First-principles data

| formula | space group | theory | magnetic moment per atom [μB per atom] |
|---|---|---|---|
| CoSi3 | P-3m1 | r²SCAN | 0.00 |